DFT results

r²SCAN+rVV10 gives the (1 1 0) face of Cs₂AgBiCl₆ double perovskite a surface energy per unit area of 0.29 J/m2.

r²SCAN+rVV10 predicts that Mn6AlGe (C2/m) has an average formation energy E_f for a vacancy set of 1.60 eV.

r2SCAN predicts that monoclinic ErY₃Ti₄Si₂O₁₈ (P2₁) has a density ρ of 4.87 g/cc and a decomposition energy (negative if stable) of -16 meV atom⁻¹.

r2SCAN gives orthorhombic Ta₂O₅ (Pmmn) a density ρ of 7.59 g/cc, a decomposition energy (negative if stable) of 14 meV atom⁻¹ and a cohesive energy of 7.38 eV/atom. In the lab, Ta2O5 (orthorhombic) shows a density of 8 g/cm³. In the lab, Ta2O5 (phase not stated) shows a cohesive energy of 7.16 eV per atom (atomization enthalpy at 298 K, from measured heats, thermochemical cycle).

r²SCAN+rVV10 gives the (22-1) surface of Ba2Mg15Al2 (C2/m) a surface energy per unit area of 0.85 J/m2.

optB86b-vdW predicts that Y2O2Se (P-3m1) has an atomic volume of 17.2 Å³/atom.

r2SCAN predicts that monoclinic Cd₁₅ReO₈Te₈ (C2) has an atomic volume of 23.8 Å³/atom.

r2SCAN predicts that Nb2Si (Pnma) has a formation enthalpy of -0.65 eV/atom.

r2SCAN predicts that the (111) surface of FeCoPt2 (P4/mmm) has a surface energy per unit area of 1.96 J/m2.

r2SCAN predicts that tetragonal HoNi₂Si₃ (I4/mmm) has a density ρ of 6.84 g/cc, a decomposition energy (negative if stable) of 37 meV atom⁻¹ and a total DOS at the Fermi energy of 0.43 per eV per atom.

r2SCAN gives the (1 3 1) face of orthorhombic LaPdSn₂ (Cmcm) (remark: on (131), next to La and Sn) a dissociation barrier of adsorbed H₂ (r2SCAN) of 0.53 eV, an activation barrier Ea for dissociative adsorption of H₂(g) calculated with the r2SCAN functional of 0.391 eV, an E_ads(dissociated H₂, adjacent fragments, r2SCAN) of 0.00 eV and an ETS for H₂ dissociation in r2SCAN of 0.39 eV.

G0W0 with spin-orbit coupling gives ilmenite-type ZnTiO₃ (R3̄) a calculated band gap of 5.07 eV. As measured, it has a band gap of 3.1 eV.

the study of a defect (r²SCAN, against HSE06's band edges) gives the Alᵢ defect in GaN an E_form (mid-gap Fermi level, growth conditions favoring the defect) of 5.53 eV and a ΔEf of the interstitial (EF at mid-gap, μ of the pure element) of 3.57 eV.

r2SCAN predicts that the (110) surface of CaCu9Sn4 (I4/mcm) has a vacuum work function of 3.73 eV.

r2SCAN predicts that tetragonal FeZn (P4/nmm) has an atomic volume of 12.8 Å³/atom.

r2SCAN gives CuHg2InSe4 (I-42m) a density ρ of 6.90 g/cc, a decomposition energy (negative if stable) of 2 meV atom⁻¹, a cohesive energy of 2.57 eV/atom and a total DOS at the Fermi energy of 0.01 per eV per atom.

r2SCAN gives the Caᵢ defect in triclinic Gd₃Y₅O₁₂ (P1) a single-atom calcium binding energy in the host of -3.10 eV, a voltage on addition of one Ca atom of -1.55 V, an effective volume of one added calcium atom of 12.5 Å^3 and a difference in total cell magnetic moment (with minus without one interstitial Ca atom) of 0.00 Bohr magnetons.

r2SCAN gives trigonal Mg₂Ti₄O₉ (P3̄c1) a density ρ of 4.16 g/cc, a decomposition energy (negative if stable) of 19 meV atom⁻¹, a cohesive energy of 6.38 eV/atom and a total DOS at the Fermi energy of 0.17 per eV per atom.

r2SCAN predicts that the (101̄4) face of rhombohedral ordered Hf₀.₅Zr₀.₅C (R3̄m) (remark: on (10−14), with the saddle 0.41 eV below the gas) has an activation barrier Ea for dissociative adsorption of H₂O(g) calculated with the r2SCAN functional of 0.00 eV.

PBEsol predicts that orthorhombic HfPtZn (Cmcm) has a modulus of elasticity in shear of 60 GPa and an E-modulus of 161 GPa.

G0W0 with spin-orbit coupling predicts that monoclinic Ba₂TaN₃ (C2/c) has a calculated band gap of 3.13 eV.

r2SCAN predicts that orthorhombic PbLa₃Te₂ (Immm) has a modulus of elasticity in shear of 29 GPa and an E-modulus of 74 GPa.

r2SCAN predicts that the Va_O⁰ defect in rhombohedral VMoO₂ (R3̄m) has a change in net magnetic moment per vacancy of 0.10 Bohr magnetons.

LDA against the same mixture relaxed again predicts that hexagonal Al₅C₃N (P6₃mc) (compare: mixture) has a LDA energy relative to the mixture of competing phases of 52 meV atom⁻¹.